First-principles data

Cu2ZnSnS3Se (space group P1)
functional: PET-MAD-S 1.6 (machine-learned potential)
lowest zone-centre optic mode frequency (negative when imaginary): 66.44 cm-1